[hybrid DFT (HSE06)] HoIrSi₃ [I4mm], hole carriers: Seebeck coefficient S at T = 900 K and doping concentration 1e+18 cm⁻³ = 4 uV/K, Seebeck coefficient S at T = 900 K and doping concentration 1e+19 cm⁻³ = 4 uV/K, Seebeck coefficient S at T = 900 K and doping concentration 1e+20 cm⁻³ = 4 uV/K, Seebeck coefficient S at T = 900 K and doping concentration 1e+21 cm⁻³ = 3 uV/K
[HSE06+SOC] Ba₂InSbSe₅ [Cmc2₁], free carriers (electrons): Seebeck coefficient S at T = 900 K and doping concentration 1e+18 cm⁻³ = -611 uV/K, Seebeck coefficient S at T = 900 K and doping concentration 1e+19 cm⁻³ = -414 uV/K, Seebeck coefficient S at T = 900 K and doping concentration 1e+20 cm⁻³ = -228 uV/K, Seebeck coefficient S at T = 900 K and doping concentration 1e+21 cm⁻³ = -66 uV/K
[HSE06+SOC] Ba3CaTa2O9 [P-3m1], electrons: Seebeck coefficient S at T = 900 K and doping concentration 1e+18 cm⁻³ = -712 uV/K, Seebeck coefficient S at T = 900 K and doping concentration 1e+19 cm⁻³ = -515 uV/K, Seebeck coefficient S at T = 900 K and doping concentration 1e+20 cm⁻³ = -325 uV/K, Seebeck coefficient S at T = 900 K and doping concentration 1e+21 cm⁻³ = -158 uV/K
[HSE06+SOC] scheelite-type strontium tungstate, free carriers (electrons): Seebeck coefficient S at T = 900 K and doping concentration 1e+18 cm⁻³ = -819 uV/K, Seebeck coefficient S at T = 900 K and doping concentration 1e+19 cm⁻³ = -620 uV/K, Seebeck coefficient S at T = 900 K and doping concentration 1e+20 cm⁻³ = -422 uV/K, Seebeck coefficient S at T = 900 K and doping concentration 1e+21 cm⁻³ = -228 uV/K
[r2SCAN+SOC] KMg(NH)(NH₂) [Pnma], free carriers (electrons): Seebeck coefficient S at T = 900 K and doping concentration 1e+18 cm⁻³ = -528 uV/K, Seebeck coefficient S at T = 900 K and doping concentration 1e+19 cm⁻³ = -332 uV/K, Seebeck coefficient S at T = 900 K and doping concentration 1e+20 cm⁻³ = -152 uV/K
[r2SCAN+SOC] elpasolite K₂NaScF₆ [Fm-3m], free carriers (electrons) (remark: The electrons are so heavy that they may hop rather than move in bands, which the calculation assumes): Seebeck coefficient S at T = 900 K and doping concentration 1e+18 cm⁻³ = -943 uV/K, Seebeck coefficient S at T = 900 K and doping concentration 1e+19 cm⁻³ = -745 uV/K, Seebeck coefficient S at T = 900 K and doping concentration 1e+20 cm⁻³ = -547 uV/K, Seebeck coefficient S at T = 900 K and doping concentration 1e+21 cm⁻³ = -348 uV/K
[r2SCAN+SOC] C₈H₈O₄Zn [P-1], free carriers (electrons): Seebeck coefficient S at T = 900 K and doping concentration 1e+18 cm⁻³ = -662 uV/K, Seebeck coefficient S at T = 900 K and doping concentration 1e+19 cm⁻³ = -464 uV/K, Seebeck coefficient S at T = 900 K and doping concentration 1e+20 cm⁻³ = -266 uV/K, Seebeck coefficient S at T = 900 K and doping concentration 1e+21 cm⁻³ = -76 uV/K
[r2SCAN+SOC] yttrium molybdate [Pba2], hole carriers (remark: The holes are so heavy that they may hop rather than move in bands, which the calculation assumes): Seebeck coefficient S at T = 900 K and doping concentration 1e+18 cm⁻³ = 887 uV/K, Seebeck coefficient S at T = 900 K and doping concentration 1e+19 cm⁻³ = 689 uV/K, Seebeck coefficient S at T = 900 K and doping concentration 1e+20 cm⁻³ = 490 uV/K, Seebeck coefficient S at T = 900 K and doping concentration 1e+21 cm⁻³ = 290 uV/K